r²SCAN run on cubic diamond (C), substitutional Re, ground-state structure at each charge state q finished: isotropic elastic dipole in charge state +1 with the Fermi level at the VBM (positive for lattice expansion) = 41.6 eV
RPBE run on L12 Al3Sc (Pm-3m), Mn on Sc's site (remark: not checked against measurements) finished: diagonal component of the isotropic elastic dipole tensor, P11 = P22 = P33 (positive for lattice expansion) = -3.9 eV
GGA-PBEsol run on CaF2-type NiSi2, W-for-Ni substitution (remark: not checked against measurements) finished: diagonal component of the isotropic elastic dipole tensor, P11 = P22 = P33 (positive for lattice expansion) = 7.9 eV
DD-r2SCAN run on zinc-blende InP (F-43m, cubic), O-for-P substitution, ground-state structure at each charge state q finished: isotropic elastic dipole in charge state +1 with the Fermi level at the VBM (positive for lattice expansion) = -8.8 eV